First-principles data

HSE06 run on (110)-oriented tetragonal Al₂GeS surface [I-42d], 3.9 Å thick film finished: calculated smallest direct gap = 2.160 eV
r2SCAN+D3(BJ)+SOC run on tetragonal Na₂RaAs₂ [I4/mmm], P atom occupying an As lattice site, site fraction 1/18 (remark: doubtful: it includes the strain energy of another functional's geometry) finished: substitution energy = 0.22 eV
r2SCAN+rVV10 run on (100)-oriented tetragonal Ti₂Co₂Cu surface [P4/mbm], 6.7 Å thick film finished: density of states within about 0.2 eV of the Fermi level = 1.001 states/eV per atom
PBEsol run on (110)-oriented B2 TiRu surface [Pm-3m], 8.6 Å thick film finished: surface energy = 2.82 J/m²
HSE06+D3(BJ) run on hexagonal TiTe₂ (titanium(IV) telluride) [P6₃mc], neutral H at an interstitial site, 24-atom simulation cell, Te-rich chemical potentials (remark: doubtful: it includes the strain energy of another functional's geometry) finished: defect formation energy = 0.85 eV
r2SCAN run on hexagonal Sc₆RuP₂ [P-62m] finished: energy of formation = -0.93 eV per atom
LDA run on monoclinic ordered BeGeP₀.₅As₁.₅ [C2] (remark: doubtful: it includes the strain energy of another functional's geometry) finished: energy of formation = -0.19 eV per atom
HSE06 run on U2SbN2 [I4/mmm], (101) surface, 7.3 Å film finished: ionization potential = 2.57 eV
PBEsol run on (010)-oriented orthorhombic Ag₇Zn₂Ga₂ surface [Imm2], 5.9 Å thick film (remark: doubtful) finished: density of states within about 0.2 eV of the Fermi level = 0.268 states/eV per atom
r2SCAN run on triclinic ordered Ga₀.₇Al₀.₃ [P-1], neutral Ga-site vacancy (site 3 of 4), supercell size: 30 atoms finished: mean outward shift of the defect site's first shell of neighbours = -0.085 Å, largest shift of a host atom = 0.250 Å
PBEsol run on tetragonal CaLa₂In₉ [P4/mmm], neutral In-site vacancy (site 4 of 4), supercell size: 24 atoms finished: density of states within about 0.4 eV of the Fermi level = 0.533 states/eV per atom
rVV10 run on monoclinic K₂PbZrTe₄ [P2/m], neutral Pb-site vacancy, relative to the pure elements, supercell of 32 atoms (remark: doubtful: it includes the strain energy of another functional's geometry) finished: defect formation energy = 2.22 eV
HSE12s run on monoclinic ordered W₀.₂₅Mo₀.₇₅P₁.₅As₀.₅ [Cm] finished: density of states within about 0.4 eV of the Fermi level = 0.131 states/eV per atom
r2SCAN run on monoclinic HfPt₃Se₈ [C2/m], 2D form, 2-layer slab finished: ionization potential = 5.50 eV
r2SCAN+rVV10 run on tetragonal Mg₄AuCu [I422] finished: density of states within about 0.4 eV of the Fermi level = 0.338 states/eV per atom
r2SCAN+D3(BJ) run on monoclinic Cd₃SSe₂ [Cc], As atom occupying a S lattice site, site fraction 1/6 finished: net spin moment of the cell = 1 μB, largest spin moment on one atom = 0.336 μB
r2SCAN+SOC run on cubic ZrCuGa [F-43m], neutral Cu-site vacancy, relative to the pure elements, supercell of 48 atoms finished: defect formation energy = 1.37 eV
HSE06 run on (100)-oriented monoclinic ScBiS₃ surface [P2₁/m], 6.1 Å thick film finished: ionization potential = 6.44 eV
AM05 run on (11-20)-oriented rhombohedral Co₂NiAl₄ surface [R3m], 5.4 Å thick film (remark: doubtful) finished: work function = 4.03 eV
HSE06 run on tetragonal ordered ZnSn₀.₅Ge₀.₅P₂ [I-4], Cu atom occupying a Zn lattice site (site 2 of 2), Cu doping level: 6.25% finished: calculated widest gap near the Fermi level = 1.731 eV, calculated gap between filled and empty levels = 0.000 eV
LDA run on cubic Fr₂NaAlCl₆ [Fm-3m], Pb atom occupying a Na lattice site, site fraction 1/4 (remark: doubtful: it includes the strain energy of another functional's geometry) finished: substitution energy = 4.04 eV
r2SCAN run on LuAu3 [Pmmn], (100) surface, 9.8 Å film finished: surface energy = 1.08 J/m²
rVV10 run on rhombohedral TaS₂ (tantalum disulphide) [R-3m], Cu atom occupying a Ta lattice site, site fraction 1/8 finished: substitution energy = 2.98 eV
PBEsol run on tetragonal YZrN₂ [P4/mmm], In atom occupying an Y lattice site, site fraction 1/8 finished: density of states within about 0.4 eV of the Fermi level = 0.222 states/eV per atom
vdW-DF2 run on tetragonal YIrAsO [P4/nmm], Rh atom occupying an Ir lattice site, site fraction 1/8 finished: density of states within about 0.4 eV of the Fermi level = 0.410 states/eV per atom
HSE06 run on (100)-oriented tetragonal YSc₄N₅ surface [I4/m], 10.8 Å thick film finished: calculated band gap = 1.32 eV
r2SCAN run on NaLi2BiBr6 [R3], neutral Br vacancy (site 2 of 2), 40-atom cell, from the pure elements finished: defect formation energy = 2.65 eV
PBEsol run on Ti3Cu4Si2 [P-62m], (10-10) surface, 5.2 Å film finished: work function = 3.78 eV
PBEsol run on rhombohedral BaSrPtZn [R3m], neutral Ba-on-Sr antisite, relative to the pure elements, supercell of 28 atoms finished: defect formation energy = 0.05 eV
LDA run on (001)-oriented monoclinic Ru₄Ni₃ surface [C2/m], 7.6 Å thick film finished: work function = 4.78 eV
sX-LDA run on (11-20)-oriented rhombohedral CsBiSTe surface [R3m], 10.9 Å thick film (remark: doubtful: it includes the strain energy of another functional's geometry) finished: surface energy = 0.38 J/m²
r2SCAN run on Hf6O [P-31m], neutral O vacancy, 28-atom cell, Hf-rich finished: defect formation energy = 0.07 eV